[r²SCAN] amorphous InGaZnO4 generated with a cooling rate of 270 K/ps, Ga atom (bonded to 4 O and 1 H; to 4 O without the defect; 1.75 Å from the defect) at an O vacancy holding one H (charge +1; as H on metal; the missing O was bonded to 1 In and 2 Ga; nearest metals Ga at 1.8 Å, Ga at 2.0 Å, In at 2.5 Å, In at 3.2 Å and Zn at 3.2 Å) (remark: such values missed their lab check; a learned potential made the glass; includes a lasting rearrangement of the glass): ⁷¹Ga quadrupolar coupling constant C_Q = -32.2 MHz, ηQ = 0.53
[r2SCAN+rVV10 with HSE06 band edges] InAs (indium arsenide), vanadium dopant on an In site (remark: this method missed its lab check): stable dopant charge state q (the only one) = 0.00 e
[r2SCAN ΔSCF] low quartz (silica), As dopant on an O site (AsO), charge +1, atom: As with 2 Si at 2.32 to 2.34 Å and 4 O at 2.64 to 2.96 Å, part of the defect (remark: such values missed their lab check; the ground state's spin is unsure): initial-state contribution to the As 3d core-level shift relative to substitutional As on the Si site in charge state +1 = -3.13 eV
[ωB97M-V/SMD//B3LYP-D4] the aqueous cleavage of the Y-O bond of Y(OH)2(H2O)-OY(OH)2(H2O) (a cluster model of Y2O3) by H3PO4, 3 further explicit waters, etchant at 1 mol/L, a path on which the metal first binds the new group (remark: this method missed its lab check; the metal has fewer neighbors than in many solids, so may react far more easily than its film; the metal may hold too few waters; ωB97M-V's barriers on metals are below measured ones; forms with a further bridge, which can be much lower, were left out): Δ‡G at 25 °C (greatest increase from the reactants or any preceding local minimum) = 52.9 kJ/mol, log10 of the Eyring rate constant per bond (s⁻¹) at 25 °C and 1 M etchant = 3.5
[r²SCAN] amorphous oxide with a metal composition of In:Ga:Zn = 3:1:2, In atom (bonded to 5 O; to 6 O without the defect; 2.40 Å from the defect) at an O vacancy holding one H (charge +1; as H on metal; the missing O was bonded to 2 In and 1 Ga; nearest metals Ga at 1.8 Å, In at 2.2 Å, In at 2.4 Å, Ga at 3.4 Å and Zn at 3.5 Å) (remark: not checked against measurements; a learned potential made the glass; without the cell's charged background, about 0.2 eV higher per unit of positive charge; with the core hole its sign may differ): initial-state contribution to the In 1s binding energy shift from the average over In atoms in the defect-free film = -0.24 eV, initial-state contribution to the In 1s binding energy shift, referenced to the same atom with no defect present = 0.18 eV
[r2SCAN-D4//ωB97X-D3(BJ)] gaseous RhCp(CO)(py), name: carbonyl(cyclopentadienyl)(pyridine)rhodium (remark: not checked against measurements): IE_v = 6.14 eV, adiabatic ionisation potential (AIP) = 6.01 eV, vertical first electron affinity = 0.20 eV, adiabatic EA = 0.55 eV, E(neutral) − E(anion) at the anion's equilibrium geometry = 0.61 eV
[rev-vdW-DF2] SiBrCl3 on Si-terminated C54-TiSi2(111) (remark: this method missed its lab check): E_ads (negative if bound) = -0.41 eV, ΔE_form (ref. HCl(g), SiH4(g), HBr(g), H2(g)) = -3.52 eV
[PBEsol] WSi2, step along [1-10] on the (110) surface, C11b structure, unreconstructed, one layer high, from the vicinal (1 1 -1) surface with terraces 7.8 Å wide, lowest-energy edge termination in PBEsol at midway chemical potentials, whose least coordinated atom is Si with 5 neighbours, with 1 more Si atom per period than the crystal and its terraces would have, for the Si atom with 5 neighbours within 3.13 Å: displacement u⊥ from the bulk lattice site (normal to the vicinal plane, positive outwards) = -0.19 Å, average relative bond-length change Δd/d_bulk = -1.5 %